First-principles data

formula	case	method	remark	result
Ru(0001) with a quarter monolayer of atomic oxygen adsorbed at hcp hollows in a (2×2) arrangement	surface Ru atom (bonded to 9 Ru, and to I of the adsorbate; 1.2 Å below the adsorbate-free surface's top heavy atom; one of 5 alike) beside reacted TiI4 (split into ITi (on O and Ru) and 3 × I (on Ru)), coverage 0.99 per nm²	r²SCAN on r²SCAN+rVV10 geometries	other products may be lower	atoms-in-molecules (AIM) charge on Ru in the ground state 0.09 e; Ru Bader charge (core-hole state, incl. hole charge) -0.21 e; initial-state Ru 3d5/2 CLS range over like atoms (max − min) 0.18 eV
bare RuAl(110)	surface Ru atom (bonded to H, 6 Al and 4 Ru, and to 2 B of the adsorbate; 0.2 Å above the adsorbate-free surface's top heavy atom) beside reacted B2H6 (split into B2H4 (on Ru) and 2 × H (on Ru)), coverage 1.00 per nm²	r²SCAN on r²SCAN+rVV10 geometries	other products may be lower	atoms-in-molecules (AIM) charge on Ru in the ground state -1.33 e; Ru Bader charge (core-hole state, incl. hole charge) -1.30 e